DFT results

insertion reaction HfI4 + SiCl2 → Hf(SiCl2I)I3 in the gas phase by ωB97X-D3(BJ) (remark: the bond is only partly broken in the product) → Hirshfeld charge of the hafnium atom in the product 0.32 e, Hirshfeld charge of the silicon atom in the product 0.16 e
gas-phase reaction Hf(CH3)2Cp2 + cyclo[OSiH2OSiH2OSiH2] → Hf(OSiH2OSiH2OSiH2(cyclo[CHCHCHCHCH]))(CH3)2Cp, second reactant: a molecular model of a siloxane ring of three Si; surface modeled: silica by ωB97X-D3(BJ) → Hirshfeld charge of the hafnium atom in the product 0.68 e, Hirshfeld atomic charge of the silicon at the reaction centre in the product 0.42 e
gas-phase reaction HfI4 + cyclo[OSiH2OSiH2OSiH2] → Hf(OSiH2OSiH2OSiH2I)I3, second reactant: a molecular model of a siloxane ring of three Si; surface modeled: silica by ωB97X-D3(BJ) (remark: the new group bends back onto the metal, which a surface may not allow; the bond is only partly broken in the product) → Hirshfeld charge of the hafnium atom in the product 0.48 e, Hirshfeld atomic charge of the silicon at the reaction centre in the product 0.40 e
gas-phase reaction Hf(CH3)2Cp2 + cyclo[NHSiH2NHSiH2] → Hf(NHSiH2NHSiH2CH3)(CH3)Cp2, second reactant: a molecular model of a silazane ring of two Si; surface modeled: silicon nitride by ωB97X-D3(BJ) → Hirshfeld charge of the hafnium atom in the product 0.56 e, Hirshfeld atomic charge of the silicon at the reaction centre in the product 0.36 e
the gas-phase insertion HfCl4 + SiCl2 → Hf(SiCl3)Cl3 by ωB97X-D3(BJ) (remark: the bond is only partly broken in the product) → Hirshfeld charge of the hafnium atom in the product 0.53 e, Hirshfeld charge of the silicon atom in the product 0.20 e
the gas-phase reaction HfCpCl3 + cyclo[OSiH2OSiH2OSiH2] → Hf(OSiH2OSiH2OSiH2(cyclo[CHCHCHCHCH]))Cl3, second reactant: a molecular model of a siloxane ring of three Si; surface modeled: silica by ωB97X-D3(BJ) (remark: the new group bends back onto the metal, which a surface may not allow) → Hirshfeld charge of the hafnium atom in the product 0.68 e, Hirshfeld atomic charge of the silicon at the reaction centre in the product 0.39 e
the gas-phase reaction Hf(CH3)2Cp2 + cyclo[CH2SiH2CH2SiH2] → Hf(CH2SiH2CH2SiH2(cyclo[CHCHCHCHCH]))(CH3)2Cp, second reactant: a molecular model of a carbosilane ring of two Si; surface modeled: a low-k organosilicate by ωB97X-D3(BJ) → Hirshfeld charge of the hafnium atom in the product 0.62 e, Hirshfeld atomic charge of the silicon at the reaction centre in the product 0.34 e
the gas-phase reaction Hf(CH3O)3Cp + Si(O)(OSiH3)2 → Hf(OSi(OSiH3)2(cyclo[CHCHCHCHCH]))(CH3O)3, second reactant: a molecular model of a silanone, which is an Si=O; surface modeled: silica by ωB97X-D3(BJ) → Hirshfeld charge of the hafnium atom in the product 0.84 e, Hirshfeld atomic charge of the silicon at the reaction centre in the product 0.55 e
gas-phase reaction Hf(CH3)2Cp2 + Si(O)(OSiH3)2 → Hf(OSi(CH3)(OSiH3)2)(CH3)Cp2, second reactant: a molecular model of a silanone, which is an Si=O; surface modeled: silica by ωB97X-D3(BJ) → Hirshfeld charge of the hafnium atom in the product 0.58 e, Hirshfeld atomic charge of the silicon at the reaction centre in the product 0.54 e
gas-phase reaction HfI4 + cyclo[NHSiH2NHSiH2] → Hf(NHSiH2NHSiH2I)I3, second reactant: a molecular model of a silazane ring of two Si; surface modeled: silicon nitride by ωB97X-D3(BJ) (remark: the new group bends back onto the metal, which a surface may not allow) → Hirshfeld charge of the hafnium atom in the product 0.50 e, Hirshfeld atomic charge of the silicon at the reaction centre in the product 0.32 e
gas-phase reaction HfI4 + cyclo[OSiH2OSiH2] → Hf(OSiH2OSiH2I)I3, second reactant: a molecular model of a siloxane ring of two Si; surface modeled: silica by ωB97X-D3(BJ) (remark: the new group bends back onto the metal, which a surface may not allow; the bond is only partly broken in the product) → Hirshfeld charge of the hafnium atom in the product 0.48 e, Hirshfeld atomic charge of the silicon at the reaction centre in the product 0.40 e